Simulation summary

| formula | space group | system | theory | computed E_LUMO − E_HOMO [eV] |
|---|---|---|---|---|
| Ga4Al2P3Sb3 | Cm | Ge substituting for Al (next to 2 P and 2 Sb), 1 in 6 | r2SCAN+SOC | 0.000 |